Simulation summary

With harmonic transition-state theory on RPBE//rev-vdW-DF2, we obtain for the reaction HF* → F* + H* on Mo(110) precovered with 10.7 O per nm² (1.12 nm² cell) (remark: the layer rearranges into a lower form than its reference; the layer has a lower arrangement that the search missed) a log10 of the reverse rate coefficient in s⁻¹ per surface site at 300 °C, for unit coverages of the reacting species of -1.9. With harmonic transition-state theory on rev-vdW-DF2, we obtain for the reaction SiH4* → SiH3* + H* on Si-terminated tetragonal MoSi2(112) precovered with 4.0 N(CH3)2 per nm² (1.24 nm² cell) (remark: this method missed its lab check on clean surfaces' barriers; an adsorbed state may be short-lived; the saddle has no imaginary mode on a rigid slab) a log10 of the reverse rate coefficient in s⁻¹ per surface site at 300 °C, for unit coverages of the reacting species of 1.0.